Q: What does HSE06 hybrid DFT give for LaZr2Sn in Cmcm?
A: The calculated E_gap is 0.00 eV.

Task: estimate the PET-OMat-S (machine-learned potential) result for CaLaGaSi in Amm2 (remark: without LO-TO splitting).
Answer: highest-frequency Γ mode without LO–TO splitting 270 cm^-1

Task: estimate the GAM result for TaWFe4 in P-3m1 (remark: doubtful: it includes the strain energy of another functional's geometry).
Answer: ΔHf 0.05 eV/atom

Task: estimate the SevenNet-0 (machine-learned potential) result for AlCo2PTa2 in No. 122.
Answer: elastic stiffness c44 20.48 GPa, Poisson's ratio (Hill) 0.417, longitudinal sound speed in the polycrystalline material 4.825 km s⁻¹, speed of sound (shear waves, polycrystal) 1.824 km s⁻¹ and Debye temperature ΘD from the average sound velocity 248.7 K

Experimentally, As2Sr3 (phase not stated) has a formation enthalpy of -1.278 eV/atom (298 K).
Q: What does HSE06 hybrid DFT give for As2Sr3 in No. 71 (remark: doubtful: it includes the strain energy of another functional's geometry)?
A: The ΔHf is -1.16 eV/atom.

As measured, PuS (Fm-3m) has a band gap of 0.24 eV.
Q: What does HSEsol give for PuS in No. 194 (starting prototype: NiAs)?
A: The calculated E_gap is 0.00 eV.

Task: estimate the DFT (PBEsol) result for HfIn6Zr in No. 107.
Answer: cell volume per atom 21.6 Å^3/atom

In experiments on PbSe (Fm-3m), the refractive index is 4.7 (long-wavelength index).
Task: estimate the evGW0@r2SCAN result for PbSe in No. 217.
Answer: E_onset (α = 10 μm⁻¹) 3.491 eV, 589 nm reflectivity 13.37 %, n(589 nm) 2.153, extinction coefficient k at 589 nm 0.000, n(193 nm) 1.547 and extinction coefficient k at 193 nm 2.478

Task: estimate the rev-vdW-DF2 result for ClGaSe in No. 59.
Answer: calculated E_gap 0.31 eV

Q: What does optPBE-vdW give for Al3GaMn in No. 74 (-0.75% biaxial strain parallel to (001))?
A: The near-Fermi-level density of states (DOS, window half-width ≈ 0.2 eV) is 0.427 states/eV per atom, the spin polarization near EF is -1.96 % and the largest atomic spin magnetic moment is 0.566 Bohr magnetons.

Task: estimate the r2SCAN+rVV10 result for Co3Ge3Pd2 in No. 156.
Answer: near-Fermi-level density of states (DOS, window half-width ≈ 0.2 eV) 0.664 states/eV per atom, spin polarization near EF -58.70 % and largest atomic spin magnetic moment 1.795 Bohr magnetons

Q: What does r2SCAN meta-GGA give for AgO4SbZn in No. 82 (keeping the AgZnAsO4 lattice)?
A: The calculated lowest direct band-gap energy E_dir is 0.787 eV.